Calculated properties

At the vdW-DF-cx level, a neutral interstitial O atom (O$_\text{i}$) in Y$_{2}$Pt$_{8}$P (Cm, #8) (33-atom cell, μ$_{i}$ = μ$_{i}$(pure element)) (remark: doubtful: it includes the strain energy of another functional's geometry) shows a formation energy of -1.83 eV.

At the r2SCAN level, Te substituting for S in RuPS (P21/c) (1 in 12) shows a calculated widest gap near the Fermi level of 0.586 eV and a calculated gap between filled and empty levels of 0.586 eV.

At the HSE06 level, a (100)-oriented film of CaPd$_{2}$Sn (approximately 8 Å thick, indexed in the unit cell of the ordered structure) shows a density of states within about 0.2 eV of the Fermi level of 0.439 states/eV per atom.

According to PBEsol, Y substituting for Th in ThCuAsO (P4/nmm) (1 in 8) has a density of states within about 0.4 eV of the Fermi level of 0.124 states/eV per atom.